1. amorphous In-Ga-Zn-O (In:Ga:Zn = 1:3:2), Zn atom (neighbours O at 1.92, 1.95, 1.98 and 2.02 Å; nearest metal Zn at 2.88 Å), defect-free, quenched sample 3: HSE06 ΔSCF on r2SCAN geometries (remark: not checked against measurements; a learned potential made the glass) core-level Zn 2p binding-energy shift (relative to its element's mean in the defect-free film) -0.03 eV
2. amorphous InGaZnO4, O atom (bonded to 3 In; 3.15 Å from the defect) at an O vacancy holding one H (charge +1; as H on metal; the missing O was bonded to 3 In and 1 Zn; nearest metals Zn at 2.1 Å, In at 2.1 Å, In at 2.6 Å, In at 2.8 Å and Ga at 3.0 Å): LAK on r2SCAN geometries (remark: such values missed their lab check; a learned potential made the glass; the structure isn't a minimum in HSE06) quadrupole coupling C_Q of ¹⁷O 5.21 MHz
3. c-BN, As incorporated on the B sublattice, charge +1, 1 unpaired electron, no free-carrier scattering, 1e20 defects/cm³: r2SCAN + T-matrix and Boltzmann transport (remark: this method missed its lab check on dopants that give free carriers; the defect's scattering is probably a little low; leaves out scattering by the defect's spin or reorientation) mean phonon-defect scattering rate from the force-constant change alone (3 THz) 0.16 ns⁻¹, mean phonon-defect scattering rate from the force-constant change alone (4 THz) 0.54 ns⁻¹, mean phonon-defect scattering rate from the force-constant change alone (6 THz) 3.3 ns⁻¹, mean phonon-defect scattering rate from the force-constant change alone (8 THz) 14 ns⁻¹, mean phonon-defect scattering rate from the force-constant change alone (12 THz) 110 ns⁻¹, mean phonon-defect scattering rate from the force-constant change alone (16 THz) 110 ns⁻¹
4. Sn(NMe2)4 adsorbed on bare InP(110), coverage 0.68 per nm², intact: rev-vdW-DF2//r2SCAN+rVV10 (remark: the same calculation in r2SCAN+rVV10 missed its lab check; partly dissociated, with a bond stretched by over 18%; at best metastable, as a reacted form is lower in r2SCAN+rVV10) adsorption energy (negative if bound) -1.92 eV
5. gaseous HfCl(NMe2)⁺, doublet, cation of: chloro(dimethylamido)hafnium: ωB97X-D3(BJ) Hirshfeld charge on the Hf atom 0.95 e, Hirshfeld charge on the Cl atom -0.07 e, Hirshfeld charge on the dimethylamido ligand 0.13 e, Hirshfeld spin population on the Hf atom 0.96, Hirshfeld spin population on the Cl atom 0.02, Hirshfeld spin population on the dimethylamido ligand 0.02
6. tetragonal (P42/nmc) ZrO2 with La on 6.25% of the cation sites and F on 3.12% of the anion sites, stress-free, one quasi-random Zr30La2O62F2 cell: r2SCAN+rVV10 volume per cation site 34.43 Å³
7. the gas-phase reaction W2O4Cl4 → 2 WO2Cl2: r2SCAN+rVV10//PBE0-D3(BJ) (remark: not checked against measurements) dissociation enthalpy at 298 K 74.6 kJ/mol
8. nitrogen-on-oxygen substitutional defect in amorphous indium-gallium-zinc oxide (In:Ga:Zn molar ratio of 1:1:4), at an O site originally bonded to Ga at 1.85 Å, Ga at 1.85 Å, Zn at 1.92 Å: HISS (remark: a learned potential made the glass; not checked against measurements, and a related check on crystals missed; a single hole may be bound too weakly; one site in one model) transition level below conduction band (+1/0) 1.52 eV, transition level below conduction band (0/-1) 0.98 eV, transition level above valence band (+1/0) 1.76 eV, transition level above valence band (0/-1) 2.30 eV
9. step in which adsorbed CH₃N(CH₂)NH₂ and adsorbed O react to give adsorbed CH₃N(CH)NH₂ and adsorbed OH on W(110): rev-vdW-DF2 C-H distance in the transition state (breaking bond) 1.65 Å, H-O distance in the transition state (forming bond) 1.24 Å, magnitude of the transition state's imaginary frequency (rigid slab) 1375 cm-1, net Bader charge on the adsorbate in the transition state -1.49 e, zero-point correction to the forward barrier -0.12 eV
10. Ni₂Al₃ [P-3m1, #164], random distribution of interstitial oxygen, 12.0 per 100 lattice sites, begun on the site that a DFT search chose: DFT-PBEsol (remark: the interstitials may not be on their most stable site; many interstitials left their starting site; not fully relaxed) density of states at the Fermi level 0.26 states/(eV atom)
11. bare β-Si3N4(0001), C atom (bonded to H and 2 C, and to Si of the surface; one of 2 alike) of intact adsorbed pyridine, coverage 0.67 per nm²: PBEsol ΔSCF on r2SCAN+rVV10 geometries (remark: its lab check passed, but had no case like this; the surface is metastable, as it has a lower form) core-level C 1s binding energy (from the vacuum level of the adsorbate-free surface, calibrated to one measured line) 289.74 eV
12. amorphous In-Ga-Zn-O (In:Ga:Zn = 3:1:1), O atom (bonded to 3 In and 1 Zn; 3.74 Å from the defect) at interstitial H (charge +1; as a hydroxyl; nearest metals In at 2.5 Å, Zn at 2.6 Å, In at 2.8 Å, In at 2.8 Å and Zn at 2.8 Å): DFT-r2SCAN (remark: not checked against measurements; a learned potential made the glass; includes a lasting rearrangement of the glass; without the cell's charged background, about 0.2 eV higher per unit of positive charge; with the core hole its sign may differ) initial-state O 1s binding-energy shift (relative to its element's mean in the defect-free film) -0.23 eV, initial-state O 1s binding-energy shift (relative to the same atom without the defect) -0.04 eV
13. Pd substitutional at the Pt site of freestanding single-layer 1T-PtS₂: rev-vdW-DF2 most stable charge with Fermi level in mid gap 0.00 e
14. polar Pca2_1 Hf₀.₅Zr₀.₅O₂(001) slab between the (110) faces of two molybdenum electrodes shorted together, 8 cation planes thick, ordered alloy, bcc Mo strained to fit the film, abrupt single-domain model, polarization counted from cubic fluorite, polarized from bottom to top, with one O moved from the film's outermost layer into the electrode at the bottom interface, one per 79 Å², neutral cell, planes counted from the interface that the polarization points away from: r2SCAN+rVV10 (remark: not checked against measurements; the moved atom left the layer that it was put in) defect-induced band shift relative to the Fermi level in cation plane 1 0.05 eV, defect-induced band shift relative to the Fermi level in cation plane 2 -0.02 eV, defect-induced band shift relative to the Fermi level in cation plane 3 -0.03 eV, defect-induced band shift relative to the Fermi level in cation plane 4 -0.02 eV, defect-induced band shift relative to the Fermi level in cation plane 5 -0.01 eV, defect-induced band shift relative to the Fermi level in cation plane 6 0.00 eV
15. NH₃* on the Ni-terminated δ-Ni₂Si(100) surface (axes b < a < c): r2SCAN+rVV10//rev-vdW-DF2 (remark: the same calculation in rev-vdW-DF2 missed its lab check on binding energies) harmonic free energy of adsorption at 10 Pa (200 °C) -0.25 eV, harmonic free energy of adsorption at 10 Pa (300 °C) -0.04 eV, harmonic free energy of adsorption at 10 Pa (400 °C) 0.17 eV
16. reaction Ir(acac)3(g) + 57/2 O3(g) → Ir(s) + 9 CO2(g) + 6 CO(g) + 57/2 O2(g) + 21/2 H2O(g), acac: acetylacetonate: rev-vdW-DF2 (remark: this method missed its lab check, putting depositions too far uphill) electronic reaction energy -89.45 eV, reaction free energy with each gas at 1 bar (200 °C) -107.04 eV, reaction free energy with each gas at 1 bar (300 °C) -110.68 eV, reaction free energy with each gas at 1 bar (400 °C) -114.25 eV
17. reaction MoO2F2(g) + 3 SiH4(g) → Mo(s) + SiF2(g) + 2 SiH3OH(g) + 2 H2(g): RPBE//rev-vdW-DF2 (remark: this method missed its lab check, putting depositions too far uphill) electronic reaction energy -1.17 eV, reaction free energy with each gas at 1 bar (200 °C) -1.77 eV, reaction free energy with each gas at 1 bar (300 °C) -1.92 eV, reaction free energy with each gas at 1 bar (400 °C) -2.08 eV
18. gaseous HfCl4(NMe3), name: tetrachloro(trimethylamine)hafnium: ωB97M-V//ωB97X-D3(BJ) Hf 5d share of the extra electron's orbital in the relaxed anion 65 %, Cl 3p share of the extra electron's orbital in the relaxed anion 11 %, Hf 6s share of the extra electron's orbital in the relaxed anion 10 %, share of the extra electron's orbital in the relaxed anion that lies outside the free atoms' occupied shells 13 %, root-mean-square radius of the extra electron's orbital in the relaxed anion 1.8 Å
19. aqueous cleavage of the Si-O bond of SiF2-O in the ring SiF2O(SiH2O)4 (a cluster model of SiO2) by F⁻, 3 further explicit waters, etchant at 1 mol/L, associative path: ωB97M-V/SMD//B3LYP-D4 (remark: this method missed its lab check) Gibbs energy barrier at 25 °C (largest rise from the reactants or any minimum reached first) 47.8 kJ/mol, log10 of the Eyring rate per bond in s⁻¹ (25 °C, 1 mol/L of etchant) 4.4, log10 of the second-order Eyring rate constant per bond in L mol⁻¹ s⁻¹ (25 °C, dilute limit) 7.2
20. Si₂N₂O [Cmc2₁, #36], vacancy on the O sublattice, charge -1, spin 1/2, about C1 symmetry, nucleus: Si with 1 O at 1.63 Å and 3 N at 1.72 to 1.74 Å, 4.85 Å from the atom with the most spin: DFT-HSE06 net spin on the atom (in its Voronoi cell) 0.011 electrons, net s spin on the atom (in its PAW sphere) 0.005 electrons, net p spin on the atom (in its PAW sphere) 0.005 electrons
21. bare Ru(0001) slab, tetrakis(dimethylamido)hafnium adsorbed on a full inhibitor layer of ethanol (bound by EtOH → C2H5O* + ½ H2; 5.7 per nm²), 1.57 nm² cell: rev-vdW-DF2//r2SCAN+rVV10 (remark: not checked against measurements) molecular adsorption energy (negative if bound) -0.54 eV
22. gaseous Ta(NtBu)(NEtMe)2, name: (tert-butylimido)bis(ethylmethylamido)tantalum: ωB97M-V without VV10//ωB97X-D3(BJ) dipole moment 2.53 D
23. cubic GaP, vacant Ga lattice site, charge -3, no free-carrier scattering, 1e20 defects/cm³, 300 K, relaxation-time approximation: PBEsol (partly with r2SCAN force constants) + T-matrix and Boltzmann transport (remark: the same calculation in r2SCAN missed its lab check on dopants that give free carriers; the defect's scattering is probably a little low; the change in the bonds probably reaches beyond the atoms calculated; from a small supercell, whose images affect the defect strongly; a lower structure may have been missed; this charge state may not be the stable one) phonon frequency (below which 50% of the heat is carried) 1.2 THz, phonon mean free path (below which 50% of the heat is carried) 510 nm
24. a-SiO₂ (4.1 OH/nm²), reaction O-H* + WF6 → O-WF5* + HF, 1.45 nm² cell, gas at 10 Pa: transition-state theory on HSE06-D3(BJ)//r2SCAN+rVV10 (remark: r2SCAN+rVV10 missed its lab check on sticking probabilities; one patch of a glass that a learned potential made; the slab has a lower form) Arrhenius activation energy of the reaction from the adsorbed state (250 °C) 0.63 eV, log10 of the rate constant of the reaction from the adsorbed state in s⁻¹ (250 °C) 4.5, log10 of the reverse rate constant in s⁻¹ (250 °C) 11.9, log10 of the reaction probability per collision (250 °C) -6.2
25. HfCp(NMe2)3 adsorbed on amorphous HfO2 with 6.7 OH per nm², coverage 0.84 per nm², intact: r2SCAN+rVV10 (remark: one small patch, and a learned potential made the glass; at best metastable, as a reacted form is lower in r2SCAN+rVV10; a bond of the surface opens) net Bader charge on the adsorbate 0.07 e, vacuum level shift on adsorption -0.22 eV
26. pristine Si(001)(2×1), band of the scissor of SiH2 bonded to Si (mixed with the scissor of SiH2 bonded to two Si; one mode per cell) at the reacting site after the step Si2H6(g) → Si2H5* + H* (at the two atoms of one dimer (bare Si and bare Si)), 2.4 nm² cell: rev-vdW-DF2 (remark: not checked against measurements; the product may have lower forms) infrared intensity (per cell, field normal to the surface) 1.6 km/mol
27. amorphous Ga₂O₃ (a-Ga₂O₃), O atom (bonded to 3 Ga at 1.88 to 1.97 Å), defect-free, quenched sample 1: LAK on r2SCAN geometries (remark: such values missed their lab check; a learned potential made the glass) quadrupole coupling C_Q of ¹⁷O 3.42 MHz
28. MgO [Fm-3m], S on O's site, neutral: r2SCAN + T-matrix (remark: not checked against measurements) resonant phonon-scattering frequency 6.9 THz
29. m-ZrO₂(-111), clean surface, etch step *OH + *OH → *O + H2O(g) (H2O forming from OH and a neighbouring OH; once the site has reacted with 2 HBr), 1.33 nm² cell: rev-vdW-DF2//r2SCAN+rVV10 (remark: not checked against measurements; a higher saddle may lie on the way; the initial surface may have a lower form; the saddle covers only a later part of the step) activation barrier 1.16 eV
30. gas-phase reaction WOCl4(NH2Me) → WOCl4 + MeNH2: a collision-limit estimate on CCSD(T)//PBE0-D3(BJ) (remark: not checked against measurements) log10 of an upper bound on the high-pressure rate constant in s⁻¹ (200 °C) 6.1, log10 of an upper bound on the high-pressure rate constant in s⁻¹ (300 °C) 8.1, log10 of an upper bound on the high-pressure rate constant in s⁻¹ (400 °C) 9.6
31. single gas-phase pair of neutral H and Ir atoms, lowest electronic state found, classical scattering by the repulsive part of the potential, by centre-of-mass energy: scalar-relativistic r2SCAN (remark: not checked against measurements) momentum-transfer cross section (at 100 eV) 1.17 Å², momentum-transfer cross section (at 300 eV) 0.591 Å², momentum-transfer cross section (at 1000 eV) 0.231 Å², momentum-transfer cross section (at 3000 eV) 0.0854 Å²
32. amorphous SiN:H containing 20 at.% hydrogen (modeled as Si₄₄N₆₂H₂₆), one Ar atom, at one cell's bottleneck, in a ring of 7 Si and 7 N atoms, centred 1.12 Å from the nearest atom of the undisturbed glass, closest contact Ar to H 2.01 Å: r2SCAN on r2SCAN+rVV10 geometries (remark: not checked against measurements; the glass is a bond-switching model) barrier to permeation (highest point of the easiest path through the glass, relative to the free gas) 5.50 eV, barrier to diffusion (highest point of the easiest path through the glass, relative to the lowest site) 4.83 eV